| Formula | Space group | Case | Method | Remark | Result |
|---|---|---|---|---|---|
| gas-phase oxidative addition Ir(MeCp) + CH3OH → IrH(CH3O)(MeCp) | - | - | PW6B95-D3(BJ)//ωB97X-D3(BJ) | the same calculation in ωB97M-V missed its lab check on activation energies; strong spin-orbit coupling is left out | ΔH‡ (298 K, triplet path, vs. separated reactants) -41.7 kJ/mol |
| amorphous gallium-zinc oxide (2:1 Ga:Zn) | - | Zn atom (bonded to 5 O; 2.85 Å from the defect) at interstitial H (charge +1; as a hydroxyl; nearest metals Ga at 2.4 Å, Ga at 2.5 Å, Zn at 2.8 Å, Zn at 2.9 Å and Zn at 3.3 Å) | HSE06 on r2SCAN geometries | such values missed their lab check; a learned potential made the glass; includes a lasting rearrangement of the glass | ⁶⁷Zn quadrupole coupling C_Q (eQV_zz/h) 18.4 MHz |
| hexagonal Ba3Al5 | P63/mmc | relaxed using the r2SCAN functional | LAK | - | a-axis ρ₀λ figure of merit in the constant-mean-free-path approximation 38.4 ×10⁻¹⁶ Ω m²; (ρ₀λ)_c, constant mean free path 27.0 ×10⁻¹⁶ Ω m²; product of bulk resistivity and electron mean free path ρ_0λ (constant λ, conductivity averaged over directions) 33.7 ×10⁻¹⁶ Ω m² |
| amorphous SiO2 with 4.1 Si-CH3 groups/nm² | - | C atom (in a molecule with no bond to the surface; bonded to 2 H, C and Si) of intact adsorbed Si(nPr)(OMe)3, θ = 0.69 nm⁻² | r2SCAN on r2SCAN+rVV10 geometries | one small patch, and a learned potential made the glass | ground-state partial charge on C from Bader analysis -0.73 e; net Bader charge of the core-ionized carbon atom, core-hole charge included -1.41 e; gain in QTAIM electron population of the adsorbate due to the core hole (exaggerates the charge transfer) 0.04 |
| reaction Rh(EtCp)(CO)2(g) + 41/2 O3(g) → Rh(s) + 9 CO2(g) + 41/2 O2(g) + 9/2 H2O(g) | - | - | rev-vdW-DF2 | this method missed its lab check, putting depositions too far uphill | reaction energy from total electronic energies -70.02 eV; Δ_rG at 200 °C, p_i = 1 bar for every gas -78.05 eV; Δ_rG at 300 °C, p_i = 1 bar for every gas -79.81 eV; Δ_rG at 400 °C, p_i = 1 bar for every gas -81.52 eV |
| gas-phase dissociative ionization e⁻ + GeCl(OEt) → Ge(OEt) + Cl⁺ + 2 e⁻ | - | - | r2SCAN-D4//ωB97X-D3(BJ) | not checked against measurements | minimum energy thermochemically required for the reaction at 0 K 17.36 eV |
| SiCl3I on Si-terminated C54-TiSi2(111) | - | - | rev-vdW-DF2 | this method missed its lab check on binding energies | adsorption Gibbs free energy ΔG_ads(T, p) at T = 200 °C and p = 10 Pa, harmonic approximation 0.82 eV; adsorption Gibbs free energy ΔG_ads(T, p) at T = 300 °C and p = 10 Pa, harmonic approximation 1.07 eV; adsorption Gibbs free energy ΔG_ads(T, p) at T = 400 °C and p = 10 Pa, harmonic approximation 1.32 eV |
| amorphous In-Ga-Zn-O (In:Ga:Zn = 1:3:6) | - | Zn atom (bonded to 5 O; 3.50 Å from the defect) at an O vacancy holding two H (charge 0; as two H on metals; the missing O was bonded to 1 In, 1 Ga and 2 Zn; nearest metals Ga at 1.8 Å, Zn at 1.8 Å, Zn at 2.5 Å, In at 2.9 Å and Zn at 3.5 Å) | LAK on r2SCAN geometries | such values missed their lab check; a learned potential made the glass; includes a lasting rearrangement of the glass | ⁶⁷Zn quadrupole coupling C_Q (eQV_zz/h) 13.8 MHz |